First-principles data

[PBE0-D3(BJ)] gaseous ReBr3: dipole moment = 0.76 D, highest occupied molecular orbital eigenvalue, ε_HOMO = -6.72 eV, calculated ε_LUMO − ε_HOMO = 2.96 eV, zero-point energy (ZPE) = 5.8 kJ/mol, standard entropy S° at 298 K = 390 J/(mol K), harmonic frequency of the strongest IR band = 289 cm-1
[ωB97M-V without VV10//ωB97X-D3(BJ)] gaseous SiMe2(SMe), name: (methanethiolato)dimethylsilicon: dipole moment = 1.38 D
[scalar-relativistic r2SCAN] an isolated pair of neutral V and Zn atoms, lowest electronic state found, positive if the Zn end is positive: μ at 1.2 Å separation = -1.17 D, μ at 1.3 Å separation = -1.52 D, μ at 1.4 Å separation = -1.94 D, μ at 1.5 Å separation = -2.20 D, μ at 1.6 Å separation = -2.17 D, μ at 1.8 Å separation = -1.51 D
[rev-vdW-DF2] gaseous Al(C7H13N2)(Me)2 (C7H13N2 has SMILES CN=C(C)C=C(C)[N-]C), from the crystal with space group Pmmn, 2 formula units per primitive cell: dipole moment = 3.34 D, harmonic wavenumber of the lowest-frequency vibrational mode = 26 cm-1, mean Al–N bond distance = 1.920 Å, mean Al–C bond distance = 1.981 Å
[ωB97X-D3(BJ)] gaseous RuH2(cod)(CO)2, cod: 1,5-cyclooctadiene: dipole moment = 3.86 D
[ωB97M-V without VV10//ωB97X-D3(BJ)] gaseous AlF(OH), name: fluoro(hydroxo)aluminium: dipole moment = 2.93 D
[ωB97X-D3(BJ)] gaseous Zr(SiClF2)Cl3: dipole moment = 0.47 D
[ωB97M-V without VV10//ωB97X-D3(BJ)] gaseous GaMe2(OSiH3), name: dimethyl(siloxo)gallium: dipole moment = 2.38 D